According to HSE06 hybrid DFT, the N-N pair (NO–NO) in ordered Hf<sub>0.5</sub>Zr<sub>0.5</sub>O<sub>2</sub> in Pc, #7 (alloy with ordered site occupancies, energetically preferred defect structure taken separately for each charge) (remark: the supercell may bias an open shell's anisotropy; not checked against measurements) has a lowest diagonal component of the elastic dipole tensor in its principal axes, for charge state +1 and a Fermi level at the valence band edge (positive if it swells the crystal) of 1.9 eV, an elastic dipole P<sub>mid</sub> (intermediate eigenvalue, positive for outward expansion of the crystal), charge +1, E<sub>F</sub> = VBM of 7.7 eV and a most positive principal value of the elastic dipole tensor for charge state +1, Fermi level pinned at the VBM (positive for an expansive defect) of 14.1 eV.
According to HSE06-D3(BJ)//r2SCAN+rVV10, the reaction O-Sc(C5H5)2* + H2O → O-Sc(C5H5)(OH)* + CpH (co-reactant's ligand exchange; following O-H* + ScCp3 → O-Sc(C5H5)2* + CpH; the grafted Sc is bonded to one O and one OH of the surface) on (101)-oriented alpha-cristobalite SiO<sub>2</sub> with a silanol number of 4.9 OH/nm2 (all single silanols) (cell area 1.63 nm²) (remark: r2SCAN+rVV10 missed its lab check on barriers; the path ends above the lowest product, and the step's own rise may be far lower) has an overall activation energy (maximum energy increase from any state to any later state, including desorption) of 1.37 eV.
According to r2SCAN meta-GGA, the P-4m2 phase of Si<sub>3</sub>Ge with lead substituted for 6.25% of its germanium atoms (7.5×10²⁰ dopants per cm³) (ordered alloy supercell, periodic charge-neutral doping, pristine r2SCAN lattice constants, SOC not included) (remark: the same calculation in HSE06 missed its lab check) has a calculated shift in bandgap energy from the undoped to the doped crystal (host-like band edges) of -0.095 eV.
At the LAK on r2SCAN geometries level, an In atom (neighbours O at 2.11, 2.15, 2.18, 2.19, 2.20 and 2.30 Å; nearest metal In at 3.16 Å; 5.14 Å from the defect) at an O vacancy holding one H (charge 0; as H on metal; the missing O was bonded to 2 In and 1 Ga; nearest metals In at 2.1 Å, Ga at 2.2 Å, In at 2.4 Å, Zn at 3.8 Å and In at 3.9 Å) in amorphous mixed oxide of indium, gallium and zinc in the atomic proportions 10:1:1 (remark: not checked against measurements; a learned potential made the glass; it may ionize in a larger cell; the isotropic part lacks core polarization; this form is never the stable one in HSE06) shows an isotropic hyperfine constant A<sub>iso</sub> of ¹¹⁵In of 44.7 MHz, a principal hyperfine parameter A<sub>ii</sub> of ¹¹⁵In (smallest in magnitude) of 43.4 MHz, a second-strongest principal hyperfine coupling to the indium-115 nucleus of 43.8 MHz and a ¹¹⁵In hyperfine coupling tensor principal component (largest in magnitude) of 46.9 MHz.